Simulation summary

Task: estimate the r2SCAN meta-GGA result for Si_O in baddeleyite-type HfO2 (on the 4e site with 3 Hf + 1 O neighbours at a mean 2.19 Å).
Answer: silicon Bader net charge at a total defect charge of -4 -1.50 e

Q: What does r2SCAN+rVV10 give for the reaction Si (adatom) + Ga (top layer) → Si (top layer) + Ga (adatom) (incorporation of an adatom) on clean GaN(11-20) surface (1.14 nm² cell)?
A: The Bader charge of the Si atom (as an adatom) is 0.71 e and the Bader charge of the Si atom (in the top layer) is 3.00 e.